Within DFT-r2SCAN, an In atom (with a share of the trapped electrons; neighbours O at 2.05, 2.20 and 2.29 Å; H at 1.79 Å; nearest metal In at 2.85 Å; 1.79 Å from the defect) at an O vacancy with one H 2.9 Å away (charge -1; as H on metal; the missing O was bonded to 3 In; the metals nearest to the vacant site are In at 1.9 Å, In at 1.9 Å, In at 2.0 Å, Zn at 2.9 Å and Ga at 3.5 Å) in a-InGaZnO<sub>4</sub> cooled at a rate of 3 × 10¹² K/s (remark: a learned potential made the glass; metals trap two of the electrons, and in HSE06 such forms are almost never as stable as charge +1; includes a lasting rearrangement of the glass) is found to have an additional s electron count in the atom's sphere compared with its defect-free value of 0.10.

Within DFT-r2SCAN, an In atom (with a share of the trapped electrons; neighbours O at 2.10, 2.13 and 2.21 Å; nearest metal Zn at 3.01 Å; 2.43 Å from the defect) at interstitial H (charge -1; as a hydroxyl; nearest metals In at 2.4 Å, In at 2.7 Å, In at 2.8 Å, In at 2.8 Å and Zn at 3.2 Å) in non-crystalline In-Zn oxide of metal composition In:Zn = 5:1 (remark: a learned potential made the glass; it may ionize in a larger cell; metals trap two of the electrons, and in HSE06 such forms are almost never as stable as charge +1; includes a lasting rearrangement of the glass) is found to have an additional s electron count in the atom's sphere compared with its defect-free value of 0.23.

An In atom (with a share of the trapped electrons; neighbours O at 2.10, 2.16 and 2.24 Å; nearest metal Ga at 2.64 Å; 1.35 Å from the defect) at an O vacancy (charge 0; the missing O was bonded to 1 In and 2 Ga; nearest metals In at 1.4 Å, Ga at 1.5 Å, Ga at 2.5 Å, In at 3.4 Å and Ga at 3.6 Å) in non-crystalline In-Ga oxide of metal composition In:Ga = 1:5 was studied in DFT-r2SCAN (remark: a learned potential made the glass), where its additional s electron count in the atom's sphere compared with its defect-free value equals 0.15.

Within DFT-r2SCAN, a Ga atom (with a share of the trapped electrons; neighbours O at 1.88, 1.91 and 1.94 Å; nearest metal Ga at 2.38 Å; 1.73 Å from the defect) at an O vacancy holding one H (charge -1; as H on metal; the missing O was bonded to 2 In and 2 Ga; nearest metals Ga at 1.6 Å, Ga at 1.7 Å, In at 2.5 Å, In at 2.9 Å and In at 3.5 Å) in amorphous mixed oxide of indium, gallium and zinc in the atomic proportions 3:2:1 (remark: a learned potential made the glass; metals trap two of the electrons, and in HSE06 such forms are almost never as stable as charge +1; includes a lasting rearrangement of the glass) is found to have an additional s electron count in the atom's sphere compared with its defect-free value of 0.10.

A Zn atom (with a share of the trapped electrons; neighbours O at 1.98, 2.04 and 2.09 Å; nearest metal Ga at 2.35 Å; 1.25 Å from the defect) at an O vacancy with one H 4.1 Å away (charge -1; as H on metal; the missing O was bonded to 2 Ga and 1 Zn; the metals nearest to the vacant site are Zn at 1.3 Å, Ga at 1.4 Å, Ga at 2.5 Å, Ga at 3.3 Å and Ga at 3.7 Å) in non-crystalline Ga-Zn oxide of metal composition Ga:Zn = 2:1 was studied in DFT-r2SCAN (remark: a learned potential made the glass; metals trap two of the electrons; includes a lasting rearrangement of the glass), where its additional s electron count in the atom's sphere compared with its defect-free value equals 0.07.